transition-state theory on rev-vdW-DF2//r2SCAN+rVV10 predicts that the reaction O-H* + CrO2Cl2 → O-CrO2Cl* + HCl (first ligand exchange) on α-cristobalite SiO₂(101) surface with a single-silanol density of 4.9 nm⁻² (lateral cell area of 1.63 nm²) (remark: r2SCAN+rVV10 missed its lab check on barriers) has a base-10 logarithm of the rate constant (s⁻¹) at 300 °C, with the adsorbed state as the initial state of 5.9 and a base-10 logarithm of the rate constant (s⁻¹) at 400 °C, with the adsorbed state as the initial state of 6.7. BEEF-vdW on rescaled rev-vdW-DF2 geometries gives S substituting for one Si atom at a depth of 0.4 Å in Si-terminated ZrSi₂(021) (lattice parameters c < a < b) (remark: the same calculation in rev-vdW-DF2 missed its lab check on pure metals) a substitution energy of S for Si (S referenced to gas-phase H₂S minus H₂, Si to solid Si) of -1.53 eV and an energy of segregation from the corresponding site 5.3 Å deep to this site (negative if favorable) of -1.68 eV. LAK on r2SCAN geometries predicts that an In atom (neighbours O at 1.99, 2.02, 2.15 and 2.18 Å; nearest metal Zn at 3.09 Å; 1.69 Å from the defect) at an O vacancy (charge +2; the missing O was bonded to 2 In and 1 Zn; nearest metals In at 1.7 Å, In at 2.4 Å, Zn at 2.8 Å, Ga at 3.1 Å and Zn at 3.5 Å) in amorphous 2:1:2 indium-gallium-zinc oxide (remark: such values missed their lab check, which had only other elements; a learned potential made the glass) has a ¹¹⁵In nuclear quadrupole coupling constant (C_Q) of -441 MHz and a quadrupolar asymmetry parameter ηQ of 0.49. r2SCAN on HSE06 geometries predicts that a silver-on-titanium substitution (AgTi) in rutile titanium dioxide (P4₂/mnm) (charge -2, spin 1/2, about C2h symmetry, nucleus: Ti with 6 O at 1.81 to 2.03 Å, 2.95 Å from the atom with the most spin, mean of 2 alike) has a Voronoi atomic spin population ρ of -0.007 electrons. transition-state theory on RPBE//r2SCAN+rVV10 predicts that the ligand transfer F* + AlCl(CH3)2 → CH3* + AlFCl(CH3), which hands CH3 to a top Zr atom (originally bonded to 6 F) on β-ZrF₄ (-111) surface (A = 1.80 nm² per surface cell) (remark: r2SCAN+rVV10 missed its lab check on barriers; a higher saddle may lie on the way; a lower path may exist; the barrier may be largely the molecule's release from another site) has a log10 of the gas-surface reaction rate per open site in s⁻¹ at 1 Torr and 150 °C, gas phase as the initial state of -12.0, a log10 of the gas-surface reaction rate per open site in s⁻¹ at 1 Torr and 250 °C, gas phase as the initial state of -10.0, a log10 of the gas-surface reaction rate per open site in s⁻¹ at 1 Torr and 350 °C, gas phase as the initial state of -8.6, a base-10 logarithm of the forward rate constant in s⁻¹ at 150 °C, with the adsorbed state as the initial state of -0.8, a base-10 logarithm of the forward rate constant in s⁻¹ at 250 °C, with the adsorbed state as the initial state of 1.6 and a base-10 logarithm of the forward rate constant in s⁻¹ at 350 °C, with the adsorbed state as the initial state of 3.2. r2SCAN meta-GGA gives an added P atom in a-MoN (starting positions at the largest voids, after relaxation, mean over sites) (remark: a learned potential made the glass) an atoms-in-molecules (AIM) charge on P in its relaxed site of -0.06 e, a Bader volume of P at rest of 15.0 Å3, a local moment on the P atom at its resting site of 0 μ_B and a dNN of P at its relaxed site of 2.02 angstrom. RPBE//rev-vdW-DF2 predicts that Al(dmap)(CH₃)₂* → Al(CH₃)₂* + dmap* on the Al-terminated Ni₂Al₃(10-11) surface (dmap: 1-dimethylamino-2-propoxide) (remark: this method puts whole depositions too far uphill) has a reaction energy with each species adsorbed separately of -0.34 eV. r2SCAN+rVV10 predicts that SrO-terminated tetragonal SrTiO₃(001), initially clean, with 7.4 HCl nm⁻² adsorbed (A = 1.21 nm² per surface cell) (remark: a rebuilt layer, which a real surface needn't reach) has a mean Bader charge of lifted surface O bonded to 2 H from the added atoms, before modification of -1.39 e and a Bader charge after modification (mean), lifted surface O bonded to 2 added H of -1.23 e. r2SCAN meta-GGA gives a hydrogen–tellurium defect pair (Hᵢ–Te(P)) in zinc blende gallium phosphide (F-43m) (charge 0, C3v symmetry, local vibrational mode: the highest of 2, mainly a stretch of Ga-H) (remark: the cell may be too small) a harm. freq. of 1679 cm^-1, a harmonic mode frequency ω (64-site supercell, Brillouin zone sampled at one point) of 1660 cm^-1 and a harmonic frequency with the defect's H replaced by D of 1193 cm^-1. ωB97M(2) with measured sublimation enthalpies and rev-vdW-DF2's formation energy of the solid predicts that the reaction Ru(Me-amd)2(CO)2(g) + Al(C2H5)3(g) → RuAl(s) + 5 C2H4(g) + 4 HCN(g) + 2 CO(g) + 9/2 H2(g) (Me-amd: N,N'-dimethylacetamidinate) (remark: the same calculation in ωB97M-V missed its lab check) has a change in enthalpy on reaction, ΔH, at 298 K of 8.81 eV. LAK on r2SCAN geometries gives an In atom (bonded to 6 O; 3.49 Å from the defect) at an O vacancy holding one H (charge -1; as H on metal; the missing O was bonded to 2 In, 1 Ga and 1 Zn; nearest metals In at 1.8 Å, Zn at 1.9 Å, Ga at 2.3 Å, In at 2.6 Å and Zn at 3.0 Å) in amorphous InGaZnO4 (remark: such values missed their lab check, which had only other elements; a learned potential made the glass; it may ionize in a larger cell; metals trap two of the electrons, and in HSE06 such forms are almost never as stable as charge +1) a ¹¹⁵In nuclear quadrupole coupling constant (C_Q) of -233 MHz. HSE06 hybrid DFT gives S on O's site in rutile SnO2 (P42/mnm) (net spin 0 μB at charge +2 and 1 μB at charge +1, in a metastable form at charge +2) (remark: one charge is never the lowest (negative U); a lower electronic state was found; one vibration describes it poorly; from an extrapolated curve; such barriers missed their lab check, and real ones can be far lower) an electron capture barrier from Marcus theory (initial charge state +2) of 0.06 eV and a Marcus barrier for valence-band hole capture by the +1 charge state of 0.16 eV. rev-vdW-DF2 predicts that adsorbed SiH₃Cl on tetragonal MoSi₂(112) (Si termination, 16.9 F/nm² preadsorbed) (lateral cell area: 1.24 nm²) (remark: the surface itself rearranges; the layer has a lower arrangement that the search missed; may include a further rebuilding of the surface) has a length of the longest Si-H bond within the adsorbed species of 1.49 angstrom and an internal Si-Cl bond length of the adsorbate of 2.08 angstrom. G0W0@ωB97X-D3(BJ)//ωB97X-D3(BJ) gives gaseous Si(OtBu) (name: (tert-butoxo)silicon) (remark: not checked against measurements) a negative of the energy of occupied level 1 relative to vacuum, counted from the highest, degenerate levels grouped of 6.5 eV, a negative of the energy of occupied level 2 relative to vacuum, counted from the highest, degenerate levels grouped of 10.4 eV, a negative of the energy of occupied level 3 relative to vacuum, counted from the highest, degenerate levels grouped of 11.0 eV, a negative of the energy of occupied level 4 relative to vacuum, counted from the highest, degenerate levels grouped of 11.2 eV, a negative of the energy of occupied level 5 relative to vacuum, counted from the highest, degenerate levels grouped of 11.9 eV and a negative of the energy of occupied level 6 relative to vacuum, counted from the highest, degenerate levels grouped of 12.3 eV. TASK on r2SCAN+rVV10 geometries gives a Pca2_1 Hf₀.₅Zr₀.₅O₂(111) ferroelectric capacitor with Rh(111) electrodes under short-circuit boundary conditions (6 cation planes thick, ordered alloy, fcc Rh strained to fit the film, abrupt single-domain model, polarization counted from cubic fluorite, with 1/2 O added for each outermost cation at its top interface, polarized away from the top interface) (remark: not checked against measurements) a change in electron barrier height at the top interface relative to the stoichiometric interface of 0.67 eV. rev-vdW-DF2 predicts that the reaction Co(acac)3* + H* → Co(acac)2* + Hacac* on Al/Co-terminated CoAl(110) (Hacac: acetylacetone (enol), acac: acetylacetonate) (remark: this method puts whole depositions too far uphill; the program warned about an electronic state) has a reaction energy with each species adsorbed separately of -1.06 eV.